rhombohedral Sn₄Cu₂In (R-3m) was studied in r2SCAN, where its cell volume per atom equals 23.0 A^3/atom. BiSb3STe5 (R3m) was studied in DD-r2SCANH, where its computed band gap equals 0.50 eV. triclinic Zn₃MgSi₄As₈ (P1) was studied in HSE06, where its computed band gap equals 1.75 eV. Within r2SCAN, trigonal Zr₂N (P-31m) is found to have an E_form of -1.34 eV per atom.